Relaxed structures from a DFT study of Te on As's site at the As core of the Frank partial of vacancy type in GaAs (F-43m)

They can include metastable forms and reference structures, such as a clean host or a free molecule. Learned potentials proposed many of the starting structures, and made any amorphous part.

The defect in the dipole's cell (As307Ga308Te, net moment 1 μB), relaxed in r2SCAN:
616
Lattice="21.3215 -21.2769 -1.8854 20.0624 21.2769 1.9412 0 0 16.0337" pbc="T T T"
As 23.972 -11.875 0.05
Ga 26.29 -11.036 0.03
As 26.293 -8.578 0.033
Ga 28.539 -7.608 0.009
As 33.07 -7.441 0.034
Ga 7.863 -6.646 0.044
As 28.513 -5.2 0.023
Ga 24.011 -4.543 0.04
As 7.906 -4.179 0.037
Ga 30.557 -3.876 0.035
Ga 10.273 -3.644 -0.033
Ga 3.355 -2.959 0.029
As 24.103 -2.108 0.038
Ga 29.544 -1.695 0.036
Ga 26.366 -1.223 0.022
Ga 12.671 -0.829 0.05
As 3.499 -0.474 0.043
As 37.71 -0.354 0.048
As 19.106 -18.344 0.09
Ga 21.493 -17.581 0.093
As 21.585 -15.118 0.071
Ga 23.942 -14.339 0.06
Ga 16.948 -14.105 0.076
As 17.004 -11.64 0.069
Ga 19.349 -10.952 0.063
Ga 12.431 -10.411 0.075
As 19.382 -8.501 0.06
As 12.446 -7.956 0.086
Ga 21.704 -7.756 0.051
Ga 14.814 -7.399 0.058
Ga 35.275 -6.253 0.053
As 21.711 -5.31 0.051
As 14.847 -4.965 0.057
Ga 17.193 -4.339 0.064
As 35.282 -3.729 0.05
Ga 37.64 -2.849 0.055
As 17.252 -1.917 0.086
Ga 19.568 -1.174 0.066
Te 12.568 1.738 0.839
Ga 9.458 7.601 1.812
As 7.358 6.196 1.942
As 14.089 7.666 1.923
As 9.529 10.055 1.883
As 16.308 11.032 1.95
Ga 11.685 11.351 1.916
Ga 27.457 -14.282 2.038
As 27.476 -11.779 2.042
Ga 29.683 -10.605 2.023
As 29.761 -8.145 2.035
Ga 25.153 -7.764 2.039
Ga 31.893 -6.772 2.043
As 25.153 -5.313 2.041
Ga 27.411 -4.381 2.027
As 31.89 -4.264 2.041
As 4.496 -3.847 2.034
Ga 34.057 -2.929 2.047
As 27.728 -1.951 2.03
Ga 22.998 -1.248 2.047
As 7.139 -0.68 2.048
As 34.067 -0.303 2.04
Ga 4.801 0.309 2.034
Ga 31.877 0.994 2.029
As 22.991 1.179 2.044
Ga 25.299 1.955 2.032
As 4.969 2.814 2.009
As 32.157 3.476 2.021
Ga 7.372 3.623 2.006
Ga 34.542 4.03 2.023
As 25.301 4.361 2.023
As 18.536 4.527 2.045
Ga 27.647 4.926 2.02
Ga 20.827 5.306 2.027
As 34.653 6.515 2.012
As 27.725 7.358 2.005
As 20.845 7.744 1.995
Ga 30.104 7.859 2.007
Ga 23.16 8.48 1.998
Ga 16.336 8.591 1.967
As 30.125 10.315 1.998
As 23.187 10.921 1.983
Ga 25.527 11.6 1.989
Ga 18.613 11.869 1.965
As 25.561 14.046 1.978
As 18.638 14.324 1.955
Ga 20.978 15.104 1.966
As 21.046 17.563 1.958
As 22.679 -18.409 2.101
Ga 17.939 -17.492 2.093
As 25.119 -15.148 2.068
As 18.065 -15.014 2.08
Ga 20.426 -14.28 2.077
As 20.482 -11.816 2.066
As 13.549 -11.341 2.069
Ga 22.818 -11.046 2.056
Ga 15.901 -10.723 2.072
As 22.844 -8.587 2.052
As 15.925 -8.272 2.072
As 8.958 -7.577 2.054
Ga 18.272 -7.628 2.065
Ga 11.308 -6.98 2.064
As 18.297 -5.19 2.069
As 11.323 -4.498 2.069
Ga 20.611 -4.456 2.058
Ga 13.73 -4.136 2.069
Ga 6.881 -3.182 2.05
As 20.691 -2.019 2.061
As 13.712 -1.73 2.098
Ga 16.092 -1.087 2.075
Ga 38.952 0.454 2.05
As 16.259 1.31 2.114
Ga 18.533 2.099 2.064
Ga 13.973 5.273 2.144
As 11.544 4.78 2.518
As 12.73 1.506 3.538
As 10.847 6.905 3.676
Ga 12.898 8.295 3.91
As 12.893 10.725 3.925
As 15.15 14.256 3.944
As 17.503 17.6 3.948
As 19.968 20.875 3.947
Ga 26.276 -11.035 4.046
As 26.284 -8.575 4.047
As 12.451 -7.948 4.044
Ga 28.514 -7.574 4.031
As 33.075 -7.458 4.044
As 28.498 -5.176 4.039
Ga 24.014 -4.544 4.048
Ga 30.555 -3.873 4.042
As 35.281 -3.732 4.049
Ga 3.35 -2.963 4.029
Ga 29.542 -1.692 4.018
Ga 26.369 -1.228 4.044
As 3.487 -0.478 4.006
Ga 1.154 0.395 4
As 30.536 0.502 4.038
Ga 35.361 0.516 4.036
As 26.399 1.152 4.046
Ga 21.865 2.02 4.049
As 8.535 2.614 4.043
As 35.618 3.047 4.031
Ga 3.749 3.65 3.993
As 28.736 4.117 4.043
As 21.914 4.453 4.038
Ga 31.125 4.477 4.037
Ga 24.222 5.193 4.043
Ga 17.433 5.355 4.049
As 31.212 6.934 4.017
Ga 33.576 7.477 4.018
As 24.272 7.622 4.002
As 17.438 7.786 3.99
Ga 26.612 8.273 3.988
Ga 19.735 8.589 4
As 26.642 10.706 3.987
As 19.748 11.035 3.977
Ga 29.017 11.242 3.999
Ga 15.133 11.779 3.953
Ga 22.074 11.794 3.984
As 22.117 14.249 3.974
Ga 24.47 14.96 3.983
Ga 17.468 15.132 3.957
Ga 19.872 18.399 3.957
As 19.107 -18.345 4.101
Ga 21.495 -17.585 4.105
As 21.582 -15.121 4.085
Ga 23.938 -14.343 4.075
Ga 16.946 -14.111 4.081
As 23.964 -11.877 4.063
As 17.004 -11.646 4.073
Ga 19.349 -10.954 4.071
Ga 12.438 -10.401 4.059
As 19.383 -8.503 4.067
Ga 21.706 -7.758 4.058
Ga 14.815 -7.382 4.082
Ga 7.86 -6.653 4.062
Ga 35.276 -6.258 4.058
As 21.714 -5.312 4.059
As 14.841 -4.943 4.094
Ga 17.191 -4.331 4.073
As 7.897 -4.186 4.068
Ga 37.639 -2.849 4.063
As 24.105 -2.11 4.052
As 17.247 -1.909 4.065
Ga 19.562 -1.168 4.054
As 37.709 -0.353 4.053
Ga 8.223 0.104 4.15
As 19.564 1.263 4.093
Ga 15.054 2.134 4.051
As 15.167 4.522 4.096
Ga 10.262 -3.666 4.174
Ga 12.678 -0.817 4.159
Ga 10.983 3.162 4.271
As 10.328 -1.246 4.818
Ga 28.614 1.828 4.799
Ga 9.551 7.341 5.799
As 9.598 9.89 5.836
As 7.345 6.15 5.904
As 13.992 7.54 5.944
Ga 11.685 11.323 5.927
As 27.489 -11.8 6.037
Ga 29.716 -10.658 5.96
As 29.774 -8.18 6.006
Ga 31.892 -6.774 6.039
Ga 27.409 -4.371 6.046
As 31.89 -4.261 6.046
As 4.466 -3.855 6.041
As 27.746 -1.944 6.045
As 34.128 -0.334 6.048
Ga 4.658 0.334 6.031
Ga 31.936 0.873 6.039
Ga 25.224 1.914 6.039
As 4.946 2.818 6
As 32.154 3.411 6.029
Ga 7.365 3.602 6.021
Ga 34.527 4.02 6.033
As 25.342 4.342 6.029
Ga 27.672 5.06 6.025
Ga 20.809 5.294 6.044
As 34.651 6.507 6.024
As 27.711 7.457 6.012
As 20.857 7.735 6
Ga 30.107 7.879 6.015
Ga 16.249 8.524 5.986
Ga 23.169 8.48 6.004
As 30.133 10.331 6.007
As 23.188 10.92 5.99
As 16.283 10.986 5.964
Ga 25.532 11.58 5.997
Ga 18.592 11.846 5.977
As 25.561 14.031 5.99
As 18.627 14.308 5.965
Ga 20.969 15.095 5.974
As 21.04 17.557 5.964
As 22.689 -18.407 6.114
Ga 17.936 -17.491 6.101
As 25.137 -15.149 6.077
As 18.061 -15.012 6.089
Ga 20.421 -14.279 6.085
Ga 27.493 -14.308 6.05
As 20.479 -11.815 6.076
As 13.54 -11.324 6.075
Ga 22.814 -11.044 6.067
Ga 15.9 -10.737 6.077
As 22.842 -8.585 6.063
As 15.928 -8.292 6.073
Ga 25.149 -7.758 6.051
As 8.974 -7.586 6.064
Ga 18.27 -7.632 6.072
Ga 11.358 -7.104 6.075
As 25.152 -5.308 6.053
As 18.294 -5.196 6.074
As 11.41 -4.677 6.082
Ga 20.606 -4.462 6.063
Ga 13.744 -4.028 6.101
Ga 6.833 -3.176 6.063
Ga 34.072 -2.946 6.054
As 20.662 -2.027 6.065
As 13.856 -1.584 6.147
Ga 22.974 -1.258 6.053
Ga 16.202 -1.037 6.085
As 6.915 -0.646 6.088
Ga 38.956 0.451 6.061
As 22.945 1.168 6.05
As 16.064 1.367 6.142
Ga 18.395 2.113 6.083
As 18.507 4.538 6.072
Ga 13.89 5.096 6.084
As 12.096 3.462 6.393
As 10.371 -1.197 7.346
Ga 28.615 1.829 7.272
As 10.702 6.882 7.853
Ga 12.823 8.219 7.94
As 12.875 10.678 7.937
Ga 26.288 -11.036 8.045
As 26.292 -8.578 8.048
Ga 28.537 -7.606 8.024
As 33.07 -7.445 8.05
As 28.511 -5.198 8.038
As 7.912 -4.177 8.05
Ga 10.275 -3.628 7.981
Ga 3.352 -2.959 8.047
Ga 29.543 -1.694 8.05
Ga 26.366 -1.222 8.038
Ga 8.313 0.207 7.971
Ga 1.156 0.396 8.035
As 30.535 0.502 8.038
As 26.401 1.157 8.033
As 8.583 2.824 8.044
As 35.617 3.044 8.038
Ga 3.767 3.65 8.007
As 28.736 4.123 8.012
As 21.923 4.451 8.041
Ga 31.125 4.478 8.018
Ga 24.227 5.192 8.016
As 31.212 6.935 8.017
Ga 33.573 7.489 8.023
As 24.27 7.62 8.014
As 17.446 7.782 7.985
Ga 26.61 8.27 8.034
Ga 19.741 8.585 7.994
As 26.639 10.702 8.013
As 19.749 11.032 7.982
Ga 29.012 11.238 8.012
Ga 15.11 11.766 7.959
Ga 22.074 11.791 7.991
As 22.111 14.245 7.981
As 15.143 14.25 7.953
Ga 24.46 14.954 7.987
Ga 17.463 15.13 7.965
As 17.504 17.601 7.956
Ga 19.876 18.401 7.966
As 19.986 20.878 7.959
As 19.105 -18.343 8.107
Ga 21.492 -17.581 8.11
As 21.583 -15.118 8.089
Ga 23.941 -14.339 8.078
Ga 16.948 -14.106 8.093
As 23.97 -11.875 8.066
As 17.004 -11.642 8.085
Ga 19.349 -10.952 8.08
Ga 12.433 -10.415 8.091
As 19.382 -8.502 8.076
As 12.45 -7.962 8.1
Ga 21.704 -7.756 8.068
Ga 14.817 -7.402 8.073
Ga 7.866 -6.647 8.06
Ga 35.274 -6.255 8.069
As 21.711 -5.31 8.067
As 14.852 -4.97 8.074
Ga 24.011 -4.542 8.057
Ga 17.195 -4.333 8.08
Ga 30.556 -3.876 8.051
As 35.281 -3.731 8.067
Ga 37.639 -2.85 8.073
As 24.103 -2.108 8.054
As 17.248 -1.912 8.101
Ga 19.562 -1.174 8.082
Ga 12.691 -0.601 8.106
As 3.49 -0.474 8.06
As 37.708 -0.354 8.067
Ga 35.36 0.515 8.061
As 19.572 1.257 8.054
Ga 21.868 2.018 8.056
As 15.107 4.524 8.12
Ga 17.384 5.353 8.081
Ga 14.947 2.121 8.233
Ga 10.699 4.381 8.165
As 12.592 1.733 8.884
Ga 9.469 7.579 9.814
As 14.089 7.663 9.942
As 9.534 10.038 9.895
Ga 11.684 11.346 9.931
Ga 27.459 -14.283 10.05
Ga 29.683 -10.605 10.028
As 29.761 -8.145 10.046
Ga 27.411 -4.381 10.043
As 4.502 -3.841 10.049
As 27.727 -1.95 10.047
As 7.159 -0.666 10.044
Ga 4.808 0.312 10.039
Ga 31.876 0.994 10.047
Ga 25.301 1.954 10.049
As 4.969 2.815 10.026
As 32.157 3.476 10.038
Ga 7.375 3.609 10.035
Ga 34.542 4.029 10.04
As 25.301 4.361 10.04
Ga 27.647 4.925 10.037
Ga 20.826 5.306 10.043
As 7.361 6.187 9.956
As 34.653 6.514 10.029
As 27.725 7.357 10.022
As 20.845 7.744 10.011
Ga 30.105 7.857 10.024
Ga 23.16 8.48 10.014
Ga 16.335 8.589 9.981
As 30.127 10.312 10.016
As 23.188 10.923 9.999
As 16.307 11.03 9.967
Ga 25.528 11.601 10.006
Ga 18.613 11.868 9.982
As 25.563 14.048 9.995
As 18.638 14.323 9.972
Ga 20.978 15.103 9.983
As 21.044 17.562 9.975
As 22.68 -18.408 10.118
Ga 17.938 -17.492 10.11
As 25.12 -15.149 10.083
As 18.064 -15.014 10.097
Ga 20.426 -14.279 10.094
As 20.482 -11.815 10.084
As 27.476 -11.78 10.054
As 13.549 -11.343 10.086
Ga 22.818 -11.046 10.073
Ga 15.902 -10.726 10.088
As 22.843 -8.587 10.069
As 15.927 -8.277 10.086
Ga 25.153 -7.764 10.056
As 8.96 -7.578 10.069
Ga 18.272 -7.628 10.081
Ga 11.311 -6.983 10.072
Ga 31.892 -6.772 10.056
As 25.152 -5.313 10.058
As 18.299 -5.191 10.083
As 11.327 -4.504 10.071
Ga 20.612 -4.457 10.074
As 31.89 -4.264 10.056
Ga 13.731 -4.126 10.074
Ga 6.89 -3.176 10.056
Ga 34.056 -2.928 10.064
As 20.692 -2.02 10.074
As 13.71 -1.73 10.075
Ga 22.998 -1.248 10.063
Ga 16.082 -1.078 10.09
As 34.067 -0.303 10.057
Ga 38.951 0.454 10.068
As 22.994 1.179 10.059
As 16.257 1.315 10.102
Ga 18.523 2.098 10.075
As 18.537 4.526 10.06
Ga 13.984 5.27 10.143
As 11.563 4.757 10.556
As 12.741 1.491 11.402
As 10.848 6.894 11.691
Ga 12.895 8.291 11.924
As 12.891 10.723 11.941
Ga 28.515 -7.575 12.044
Ga 3.355 -2.962 12.047
Ga 29.542 -1.693 12.034
As 3.499 -0.478 12.02
Ga 1.162 0.395 12.013
Ga 15.031 2.127 12.021
As 35.618 3.047 12.049
Ga 3.751 3.648 12.013
As 31.212 6.933 12.034
Ga 33.576 7.475 12.035
As 24.272 7.622 12.018
As 17.438 7.785 12.005
Ga 26.612 8.273 12.004
Ga 19.735 8.589 12.015
As 26.642 10.706 12.003
As 19.749 11.036 11.993
Ga 29.017 11.241 12.015
Ga 15.132 11.778 11.969
Ga 22.076 11.796 12.001
As 15.149 14.255 11.961
As 22.12 14.252 11.99
Ga 24.473 14.965 12.001
Ga 17.467 15.132 11.974
As 17.503 17.6 11.965
Ga 19.872 18.399 11.974
As 19.967 20.875 11.966
As 19.108 -18.344 12.118
Ga 21.496 -17.585 12.123
As 21.583 -15.121 12.101
Ga 23.94 -14.344 12.091
Ga 16.946 -14.11 12.099
As 23.965 -11.877 12.079
As 17.004 -11.645 12.091
Ga 19.349 -10.953 12.088
Ga 26.278 -11.036 12.06
Ga 12.438 -10.401 12.074
As 26.284 -8.576 12.063
As 19.383 -8.503 12.085
As 12.45 -7.949 12.057
Ga 21.706 -7.758 12.076
As 33.075 -7.454 12.059
Ga 14.815 -7.387 12.094
Ga 7.861 -6.65 12.074
Ga 35.277 -6.256 12.074
As 21.714 -5.312 12.076
As 28.499 -5.177 12.055
As 14.844 -4.951 12.095
Ga 24.014 -4.545 12.065
Ga 17.192 -4.333 12.087
As 7.902 -4.183 12.077
Ga 30.555 -3.873 12.058
As 35.281 -3.731 12.066
Ga 37.64 -2.848 12.08
As 24.104 -2.111 12.069
As 17.252 -1.913 12.071
Ga 19.565 -1.17 12.068
Ga 26.369 -1.229 12.062
Ga 12.683 -0.806 12.115
As 37.71 -0.353 12.071
As 30.536 0.502 12.055
Ga 35.361 0.516 12.053
As 26.398 1.151 12.063
As 19.573 1.261 12.096
Ga 21.87 2.02 12.062
As 8.547 2.608 12.065
As 28.736 4.117 12.06
As 15.167 4.515 12.104
As 21.915 4.454 12.053
Ga 31.124 4.477 12.055
Ga 24.222 5.193 12.06
Ga 17.432 5.353 12.061
Ga 10.271 -3.664 12.165
Ga 8.246 0.099 12.155
Ga 11.017 3.084 12.251
As 10.346 -1.256 12.789
Ga 28.614 1.827 12.817
Ga 9.543 7.358 13.8
As 9.594 9.903 13.847
As 7.345 6.158 13.916
Ga 11.685 11.328 13.941
Ga 29.714 -10.654 13.976
As 29.774 -8.177 14.022
Ga 4.677 0.329 14.045
As 4.955 2.817 14.015
As 32.154 3.411 14.047
Ga 7.372 3.614 14.038
As 25.342 4.342 14.046
Ga 27.672 5.06 14.042
As 34.651 6.507 14.042
As 13.995 7.548 13.962
As 27.71 7.456 14.029
As 20.858 7.736 14.016
Ga 30.107 7.879 14.032
Ga 16.253 8.529 13.999
Ga 23.17 8.481 14.021
As 30.133 10.331 14.024
As 23.189 10.921 14.007
As 16.285 10.99 13.981
Ga 25.533 11.582 14.013
Ga 18.594 11.848 13.993
As 25.563 14.033 14.007
As 18.629 14.31 13.981
Ga 20.971 15.097 13.99
As 21.043 17.559 13.98
As 22.692 -18.407 14.131
Ga 17.937 -17.491 14.118
As 25.139 -15.15 14.093
As 18.062 -15.012 14.106
Ga 20.422 -14.278 14.102
Ga 27.494 -14.304 14.065
As 20.48 -11.814 14.093
As 27.49 -11.797 14.054
As 13.539 -11.321 14.093
Ga 22.815 -11.044 14.083
Ga 15.899 -10.735 14.095
As 22.843 -8.585 14.08
As 15.926 -8.29 14.091
Ga 25.151 -7.76 14.068
As 8.972 -7.583 14.079
Ga 18.269 -7.633 14.089
Ga 11.357 -7.104 14.088
Ga 31.892 -6.772 14.056
As 25.153 -5.309 14.07
As 18.292 -5.196 14.09
As 11.405 -4.678 14.088
Ga 20.606 -4.463 14.081
Ga 27.41 -4.373 14.064
As 31.89 -4.26 14.063
Ga 13.745 -4.049 14.098
As 4.47 -3.856 14.058
Ga 6.838 -3.176 14.073
Ga 34.072 -2.946 14.071
As 20.663 -2.027 14.081
As 27.746 -1.946 14.063
As 13.874 -1.604 14.101
Ga 22.975 -1.259 14.071
Ga 16.22 -1.054 14.099
As 6.931 -0.654 14.097
As 34.127 -0.334 14.065
Ga 38.961 0.452 14.076
Ga 31.935 0.873 14.056
As 22.944 1.168 14.067
As 16.088 1.353 14.101
Ga 25.224 1.914 14.057
Ga 18.419 2.113 14.083
Ga 34.527 4.02 14.051
As 18.509 4.539 14.085
Ga 13.898 5.104 14.083
Ga 20.812 5.296 14.059
As 12.049 3.538 14.394
As 10.344 -1.222 15.35
Ga 28.614 1.829 15.29
As 10.692 6.958 15.869
Ga 8.307 0.221 16.011
Ga 3.771 3.647 16.021
As 28.736 4.123 16.029
Ga 31.125 4.479 16.035
Ga 24.227 5.192 16.033
As 31.212 6.936 16.034
Ga 33.572 7.491 16.04
As 24.269 7.62 16.031
As 17.451 7.793 16.001
Ga 12.833 8.246 15.955
Ga 19.747 8.589 16.01
As 12.88 10.696 15.953
As 26.638 10.702 16.029
As 19.751 11.035 15.999
Ga 29.011 11.241 16.028
Ga 15.115 11.777 15.975
Ga 22.075 11.793 16.008
As 22.111 14.246 15.997
As 15.146 14.258 15.969
Ga 24.461 14.954 16.004
Ga 17.466 15.135 15.981
As 17.507 17.604 15.973
Ga 19.88 18.404 15.982
As 19.994 20.88 15.974
Ga 1.164 0.396 16.052
As 30.535 0.502 16.055
Ga 35.361 0.515 16.078
As 26.4 1.157 16.051
As 19.569 1.257 16.07
Ga 21.868 2.018 16.073
As 8.6 2.863 16.055
As 35.618 3.044 16.055
Ga 10.619 4.496 16.142
As 21.922 4.451 16.058
As 15.11 4.566 16.137
Ga 17.401 5.368 16.096
Ga 26.61 8.27 16.05
Ga 15.144 2.175 16.202
